Computed values

TiW (Cmmm), (010) biaxial strain, ε = +1.6% by MACE-MPA-0 (machine-learned potential) => frequency of the lowest Γ-point optical mode (negative values denote imaginary frequencies) 136.0 1/cm
In5N2As3 (C2) by PET-OMat-S+D3(BJ) (machine-learned potential) => frequency of the lowest Γ-point optical mode (negative values denote imaginary frequencies) 60.29 1/cm
ordered HgS0.5Se0.5 (P-4m2), (001) biaxial strain, ε = -0.5% by PBE => frequency of the lowest Γ-point optical mode (negative values denote imaginary frequencies) 19.73 1/cm
Cu4SiCO6 (C2) by MACE-MPA-0 (machine-learned potential) => frequency of the lowest Γ-point optical mode (negative values denote imaginary frequencies) 56.40 1/cm
rock-salt HfN (Fm-3m), -2.4% biaxial strain in the (001) plane by PET-OMat-S (machine-learned potential) => frequency of the lowest Γ-point optical mode (negative values denote imaginary frequencies) 450.0 1/cm
H4MgZnO4 (C2/m) by PBE+D3(BJ) => frequency of the lowest Γ-point optical mode (negative values denote imaginary frequencies) 146.1 1/cm, relative permittivity εr (electronic contribution, averaged over directions) 3.000, orientationally averaged refractive index in the long-wavelength limit 1.732
ordered In0.5Ga0.5Sb (P3m1) by PET-OMAD-S (machine-learned potential) => frequency of the lowest Γ-point optical mode (negative values denote imaginary frequencies) 28.22 1/cm
S (P3121), at 1.5 GPa by PBE+D4 => frequency of the lowest Γ-point optical mode (negative values denote imaginary frequencies) 166.0 1/cm
Au5FBr4 (I4/mmm) by SevenNet-0 (machine-learned potential) (remark: doubtful: it relaxed to a cell whose proportions differ from the given one's by over 8%) => frequency of the lowest Γ-point optical mode (negative values denote imaginary frequencies) -47.28 1/cm
boron monoarsenide, two-dimensional (2D) nanosheet by PBE => frequency of the lowest Γ-point optical mode (negative values denote imaginary frequencies) 194.6 1/cm
niobium(IV) oxide, two-dimensional (2D) nanosheet by PBE => frequency of the lowest Γ-point optical mode (negative values denote imaginary frequencies) 204.5 1/cm
ordered Ge0.2Si0.8C (R3m) by PET-OMat-S (machine-learned potential) => frequency of the lowest Γ-point optical mode (negative values denote imaginary frequencies) 131.7 1/cm